First-principles data

compound; system; functional; remark; result
m-HfO2(010) between Pt(111) electrodes; "O atom (bonded to 4 Hf at 2.14 to 2.25 Å; 3.6 Å from the defect's centre; 4.2 Å into the monoclinic HfO2(010) from the electrode's outer plane) at F on O's site (2.4 Å into the monoclinic HfO2(010) from the electrode's outer plane) in a stack"; PBEsol ΔSCF on r²SCAN geometries; "atoms' shifts narrowly missed their lab check; one small model of the interface; the oxide's binding energies are probably too high"; O 1s core-electron binding energy (CEBE) from the Fermi level, with one-line calibration to experiment 530.54 eV
hydroxylated anatase TiO2(001), with 4.7 terminal OH per nm²; "surface O atom (bonded to 2 Ti, and to O of the adsorbate; 2.0 Å below the adsorbate-free surface's top heavy atom) beside adsorbed atomic O, coverage 0.78 per nm²"; HSE06 ΔSCF on r²SCAN+rVV10 geometries; "the real surface's full reconstruction is left out; a bond of the surface opens; less sure, as electrons probably drifted into a level that the hole pulls down"; "O 1s core ionization energy (relative to the vacuum level of the surface with no adsorbate, calibrated using one experimental peak) 537.95 eV; ΔEB(O 1s) relative to the substrate line 2.20 eV"
amorphous Si2N2O with 1.7 NH2, 3.4 OH and 3.4 NH per nm²; "surface O atom (bonded to Si, and to Al of the adsorbate; accepting an H bond from N; 0.4 Å below the adsorbate-free surface's top heavy atom) beside intact adsorbed AlCl3, coverage 0.85 per nm²"; HSE06 ΔSCF on r²SCAN+rVV10 geometries; "its lab check passed, but had no case like this; one small patch, and a learned potential made the glass; the surface is metastable, as it has a lower form; a bond of the surface opens"; "O 1s core ionization energy (relative to the vacuum level of the surface with no adsorbate, calibrated using one experimental peak) 535.76 eV; ΔEB(O 1s) relative to the substrate line -0.56 eV"
hydroxylated m-HfO2(001) at a bridging OH coverage of 7.6 nm⁻²; "surface O atom (bonded to H and 2 Hf; donating an H bond to F; 0.2 Å below the adsorbate-free surface's top heavy atom) beside reacted F2 (split into 2 × F (on Hf)), coverage 0.95 per nm²"; HSE06 ΔSCF on r²SCAN+rVV10 geometries; "its lab check passed, but had no case like this; other products may be lower"; "O 1s core ionization energy (relative to the vacuum level of the surface with no adsorbate, calibrated using one experimental peak) 536.74 eV; ΔEB(O 1s) relative to the substrate line 1.43 eV"